Simulation summary

We ran Boltzmann equation in r2SCAN, with Te's mass set to 50 on GaLa3Te2 in C2/m (temperature: 300, mass of: Te, mass: 50.0) (remark: without scattering by electrons; metallic, and in good metals electrons carry most of the heat; the lattice part leaves out scattering by electrons, so may be too high) and found that its b-axis lattice thermal conductivity at 300 K (BTE, r2SCAN) with the atomic mass of one element changed is 7.51 W/(m K) and its c-axis lattice thermal conductivity at 300 K from the Boltzmann transport equation in r2SCAN with the atomic mass of one element altered is 8.08 W/(m K). We ran Boltzmann equation in r2SCAN, with Ca's mass set to 87.6 on calcium ferrate(VI) in I41/a (temperature: 300, mass of: Ca, mass: 87.6) (remark: without scattering by spins) and found that its b-axis lattice thermal conductivity at 300 K (BTE, r2SCAN) with the atomic mass of one element changed is 3.10 W/(m K) and its c-axis lattice thermal conductivity at 300 K from the Boltzmann transport equation in r2SCAN with the atomic mass of one element altered is 1.85 W/(m K). We ran Boltzmann equation in r2SCAN, with Hf's mass set to 88.9 on MoHfN2 in Pnma (temperature: 300, mass of: Hf, mass: 88.9) (remark: without scattering by electrons; metallic, and in good metals electrons carry most of the heat; the lattice part leaves out scattering by electrons, so may be too high) and found that its b-axis lattice thermal conductivity at 300 K (BTE, r2SCAN) with the atomic mass of one element changed is 21.22 W/(m K) and its c-axis lattice thermal conductivity at 300 K from the Boltzmann transport equation in r2SCAN with the atomic mass of one element altered is 13.08 W/(m K). We ran Boltzmann equation in r2SCAN+rVV10, with C's mass set to 60 on PtHf6C4 in Cmcm (temperature: 300, mass of: C, mass: 60.0) (remark: without scattering by electrons; metallic, and in good metals electrons carry most of the heat; the lattice part leaves out scattering by electrons, so may be too high) and found that its b-axis lattice thermal conductivity at 300 K (BTE, r2SCAN) with the atomic mass of one element changed is 11.05 W/(m K) and its c-axis lattice thermal conductivity at 300 K from the Boltzmann transport equation in r2SCAN with the atomic mass of one element altered is 7.28 W/(m K). When Y3Gd5O12 in I212121 (temperature: 300, mass of: Y, mass: 157.2) is calculated with Boltzmann equation in r2SCAN, with Y's mass set to 157.2 (remark: without scattering by spins), the b-axis lattice thermal conductivity at 300 K (BTE, r2SCAN) with the atomic mass of one element changed is 10.92 W/(m K) and the c-axis lattice thermal conductivity at 300 K from the Boltzmann transport equation in r2SCAN with the atomic mass of one element altered is 10.81 W/(m K). We ran Boltzmann equation in r2SCAN, with Pb's mass set to 72.6 on BeZnPb2As4 in I-4 (temperature: 300, mass of: Pb, mass: 72.6) (remark: without scattering by electrons) and found that its b-axis lattice thermal conductivity at 300 K (BTE, r2SCAN) with the atomic mass of one element changed is 15.16 W/(m K) and its c-axis lattice thermal conductivity at 300 K from the Boltzmann transport equation in r2SCAN with the atomic mass of one element altered is 13.38 W/(m K). When YCrO3 in Pnma (temperature: 300, grain: 20, mass of: O, mass: 71.0) is calculated with Boltzmann equation in r2SCAN, with O's mass set to 71 (remark: without scattering by spins), the b-axis lattice thermal conductivity at 300 K (BTE, r2SCAN) with the atomic mass of one element changed is 6.79 W/(m K), the c-axis lattice thermal conductivity at 300 K from the Boltzmann transport equation in r2SCAN with the atomic mass of one element altered is 6.87 W/(m K) and the average lattice thermal conductivity at 300 K for a grain size of 20 nm (BTE, r2SCAN, atomic mass of one element modified) is 3.60 W/(m K). We ran Boltzmann equation in r2SCAN, with In's mass set to 45 on Sc2InO in P63/mmc (temperature: 300, mass of: In, mass: 45.0) (remark: without scattering by electrons; metallic, and in good metals electrons carry most of the heat; the lattice part leaves out scattering by electrons, so may be too high) and found that its b-axis lattice thermal conductivity at 300 K (BTE, r2SCAN) with the atomic mass of one element changed is 15.81 W/(m K) and its c-axis lattice thermal conductivity at 300 K from the Boltzmann transport equation in r2SCAN with the atomic mass of one element altered is 10.43 W/(m K). When Fe2ZnCu6Ge3S12 in I-4 (temperature: 300, mass of: Ge, mass: 118.7) is calculated with Boltzmann equation in r2SCAN, with Ge's mass set to 118.7 (remark: without scattering by spins), the b-axis lattice thermal conductivity at 300 K (BTE, r2SCAN) with the atomic mass of one element changed is 8.16 W/(m K) and the c-axis lattice thermal conductivity at 300 K from the Boltzmann transport equation in r2SCAN with the atomic mass of one element altered is 7.57 W/(m K). When TlP in F-43m (temperature: 300, mass of: P, mass: 74.9) is calculated with Boltzmann equation in r2SCAN, with P's mass set to 74.9 (remark: without scattering by electrons; metallic, and in good metals electrons carry most of the heat; the lattice part leaves out scattering by electrons, so may be too high), the b-axis lattice thermal conductivity at 300 K (BTE, r2SCAN) with the atomic mass of one element changed is 17.70 W/(m K) and the c-axis lattice thermal conductivity at 300 K from the Boltzmann transport equation in r2SCAN with the atomic mass of one element altered is 17.70 W/(m K). We ran Boltzmann equation in r2SCAN, with As's mass set to 150 on HfAsTe in Immm (temperature: 300, mass of: As, mass: 150.0) (remark: without scattering by electrons; metallic, and in good metals electrons carry most of the heat; the lattice part leaves out scattering by electrons, so may be too high) and found that its b-axis lattice thermal conductivity at 300 K (BTE, r2SCAN) with the atomic mass of one element changed is 12.37 W/(m K) and its c-axis lattice thermal conductivity at 300 K from the Boltzmann transport equation in r2SCAN with the atomic mass of one element altered is 9.59 W/(m K). When Gd3As2Te in C2/m (temperature: 300, mass of: As, mass: 127.6) is calculated with Boltzmann equation in r2SCAN, with As's mass set to 127.6 (remark: without scattering by electrons or spins; metallic, and in good metals electrons carry most of the heat; the lattice part leaves out scattering by electrons, so may be too high), the b-axis lattice thermal conductivity at 300 K (BTE, r2SCAN) with the atomic mass of one element changed is 9.42 W/(m K) and the c-axis lattice thermal conductivity at 300 K from the Boltzmann transport equation in r2SCAN with the atomic mass of one element altered is 10.64 W/(m K). When HfTiInN in P-3m1 (temperature: 300, mass of: Hf, mass: 91.2) is calculated with Boltzmann equation in r2SCAN, with Hf's mass set to 91.2 (remark: without scattering by electrons; metallic, and in good metals electrons carry most of the heat; the lattice part leaves out scattering by electrons, so may be too high), the b-axis lattice thermal conductivity at 300 K (BTE, r2SCAN) with the atomic mass of one element changed is 20.68 W/(m K) and the c-axis lattice thermal conductivity at 300 K from the Boltzmann transport equation in r2SCAN with the atomic mass of one element altered is 6.08 W/(m K). When Sc4GeTe4 in C2/m (temperature: 300, mass of: Sc, mass: 127.6) is calculated with Boltzmann equation in r2SCAN+rVV10, with Sc's mass set to 127.6 (remark: without scattering by electrons), the b-axis lattice thermal conductivity at 300 K (BTE, r2SCAN) with the atomic mass of one element changed is 5.60 W/(m K) and the c-axis lattice thermal conductivity at 300 K from the Boltzmann transport equation in r2SCAN with the atomic mass of one element altered is 3.48 W/(m K). We ran Boltzmann equation in r2SCAN+rVV10, with Ra's mass set to 87.6 on MnRa2S3 in Pnma (temperature: 300, mass of: Ra, mass: 87.6) (remark: without scattering by spins) and found that its b-axis lattice thermal conductivity at 300 K (BTE, r2SCAN) with the atomic mass of one element changed is 3.62 W/(m K) and its c-axis lattice thermal conductivity at 300 K from the Boltzmann transport equation in r2SCAN with the atomic mass of one element altered is 2.01 W/(m K). We ran Boltzmann equation in r2SCAN, with N's mass set to 42 on Nb3N2 in R-3c (temperature: 300, mass of: N, mass: 42.0) (remark: without scattering by electrons; metallic, and in good metals electrons carry most of the heat; the lattice part leaves out scattering by electrons, so may be too high) and found that its b-axis lattice thermal conductivity at 300 K (BTE, r2SCAN) with the atomic mass of one element changed is 29.77 W/(m K) and its c-axis lattice thermal conductivity at 300 K from the Boltzmann transport equation in r2SCAN with the atomic mass of one element altered is 30.24 W/(m K).